Computed values

In the lab, AlAgO2 (orthorhombic β, Pna21) shows a band gap of 2.95 eV. PBEsol predicts that AlAgO2 (space group I-42d) has a calculated band gap of 0.54 eV.